Calculated properties

Mn2Rh2Sb in P-3m1 | r²SCAN | shear modulus μ: 50 GPa | elastic modulus: 134 GPa
cubic HfOs in #221 | r²SCAN | shear modulus μ: 131 GPa | elastic modulus: 331 GPa
monoclinic Lu2Mg3O6 in #15 | r²SCAN | shear modulus μ: 80 GPa | elastic modulus: 198 GPa
Na4MgAl2GeO8 in Pc | r²SCAN | shear modulus μ: 38 GPa | elastic modulus: 98 GPa
triclinic Tl3In(SO4)4F4 in #2 | r2SCAN+rVV10 | shear modulus μ: 20 GPa | elastic modulus: 51 GPa
TlBa2F7 in P21/c | r²SCAN | shear modulus μ: 27 GPa | elastic modulus: 70 GPa
hexagonal Mn2BiTe in #187 | r²SCAN | shear modulus μ: 19 GPa | elastic modulus: 51 GPa
hexagonal Hf3TaWSi3N in #182 | r²SCAN | shear modulus μ: 137 GPa | elastic modulus: 339 GPa
triclinic (H3O)PbFe5(HSO4)6(SO4)6 in #1 | r2SCAN+U+rVV10 | shear modulus μ: 22 GPa | elastic modulus: 52 GPa
Ni6OsZn in Fm-3m | r²SCAN | shear modulus μ: 103 GPa | elastic modulus: 266 GPa
trigonal Ti2TaGa2C2 in #164 | r²SCAN | shear modulus μ: 74.3 GPa | elastic modulus: 192 GPa
monoclinic Ba2BS6 in #14 | r2SCAN+rVV10 | shear modulus μ: 14 GPa | elastic modulus: 36 GPa
trigonal Na5TlC12(BH4)2 in #164 | r2SCAN+rVV10 | shear modulus μ: 48 GPa | elastic modulus: 116 GPa
tetragonal Mn2FeAl4Si2 in #139 | r²SCAN | shear modulus μ: 148 GPa | elastic modulus: 348 GPa
triclinic Cu13Ta3Nb9O36 in #1 | r²SCAN | shear modulus μ: 29 GPa | elastic modulus: 77 GPa
rhombohedral Zn2Rh3O8 in #166 | r²SCAN | shear modulus μ: 51 GPa | elastic modulus: 138 GPa
orthorhombic NiSn in #63 | r²SCAN | shear modulus μ: 50 GPa | elastic modulus: 132 GPa
tetragonal Rb2Ta3Ru8In2Sn5 in #123 | r2SCAN+rVV10 | shear modulus μ: 74 GPa | elastic modulus: 184 GPa
cubic Ba8Hf3Sb4O24 in #221 | r²SCAN | shear modulus μ: 91 GPa | elastic modulus: 224 GPa
cubic antiperovskite Mg3SbN | r²SCAN | shear modulus μ: 68 GPa | elastic modulus: 162 GPa
FeGeO3 in P1 | r2SCAN+U | shear modulus μ: 65 GPa | elastic modulus: 176 GPa
Ca4Nb2O9 in P-3c1 | r²SCAN | shear modulus μ: 53 GPa | elastic modulus: 141 GPa
cubic Mn3Fe8Si5 in #221 | r²SCAN | shear modulus μ: 150 GPa | elastic modulus: 372 GPa
orthorhombic HfTiZn3Ga2Ge in #47 | r²SCAN | shear modulus μ: 69 GPa | elastic modulus: 173 GPa